Computed values

When a stack of 5 WSe<sub>2</sub> monolayers arranged as AbA BcB AbA BaB AbA (stacking listed bottom to top, anions in uppercase) is calculated with LDA (remark: not checked against measurements), the interlayer spacing between layers 1 and 2 from the bottom (nearest atomic planes) is 3.081 angstrom, the interlayer spacing between layers 2 and 3 from the bottom (nearest atomic planes) is 3.090 angstrom, the interlayer spacing between layers 3 and 4 from the bottom (nearest atomic planes) is 3.074 angstrom and the interlayer spacing between layers 4 and 5 from the bottom (nearest atomic planes) is 3.066 angstrom.
When 4L-WS<sub>2</sub> with an AbA–BcB–CaC–AbA stacking sequence (stacking listed bottom to top, anions in uppercase) is calculated with LDA (remark: not checked against measurements), the interlayer spacing between layers 1 and 2 from the bottom (nearest atomic planes) is 2.936 angstrom, the interlayer spacing between layers 2 and 3 from the bottom (nearest atomic planes) is 2.940 angstrom and the interlayer spacing between layers 3 and 4 from the bottom (nearest atomic planes) is 2.936 angstrom.
We ran r2SCAN+rVV10 on a 5-layer stack of BN in Ab Ca Ac Ba Ab stacking (stacking listed bottom to top, anions in uppercase) and found that its interlayer spacing between layers 1 and 2 from the bottom (nearest atomic planes) is 3.275 angstrom, its interlayer spacing between layers 2 and 3 from the bottom (nearest atomic planes) is 3.273 angstrom, its interlayer spacing between layers 3 and 4 from the bottom (nearest atomic planes) is 3.262 angstrom and its interlayer spacing between layers 4 and 5 from the bottom (nearest atomic planes) is 3.285 angstrom.
When a 5-layer stack of MoS2 in AbA BcB AbA BaB CbC stacking (sites lettered from the bottom, anions in capitals) is calculated with LDA (remark: not checked against measurements), the interlayer spacing between layers 1 and 2 from the bottom (nearest atomic planes) is 2.893 angstrom, the interlayer spacing between layers 2 and 3 from the bottom (nearest atomic planes) is 2.897 angstrom, the interlayer spacing between layers 3 and 4 from the bottom (nearest atomic planes) is 2.927 angstrom and the interlayer spacing between layers 4 and 5 from the bottom (nearest atomic planes) is 2.893 angstrom.
When a MoSe<sub>2</sub> bilayer capped with a WSe<sub>2</sub> monolayer and stacked AbA BaB AcA from bottom to top (stacking notation starts at the bottom, capitals mark anions, common in-plane lattice imposed on the layers) is calculated with LDA (remark: not checked against measurements), the interlayer spacing between layers 1 and 2 from the bottom (nearest atomic planes) is 3.049 angstrom and the interlayer spacing between layers 2 and 3 from the bottom (nearest atomic planes) is 3.071 angstrom.
When a 7-layer stack of H-MoTe2 in AbA BcB CaC AbA BcB CaC AbA stacking (sites lettered from the bottom, anions in capitals) is calculated with rev-vdW-DF2 (remark: not checked against measurements), the interlayer spacing between layers 1 and 2 from the bottom (nearest atomic planes) is 3.437 angstrom, the interlayer spacing between layers 2 and 3 from the bottom (nearest atomic planes) is 3.440 angstrom, the interlayer spacing between layers 3 and 4 from the bottom (nearest atomic planes) is 3.440 angstrom, the interlayer spacing between layers 4 and 5 from the bottom (nearest atomic planes) is 3.440 angstrom, the interlayer spacing between layers 5 and 6 from the bottom (nearest atomic planes) is 3.439 angstrom and the interlayer spacing between layers 6 and 7 from the bottom (nearest atomic planes) is 3.437 angstrom.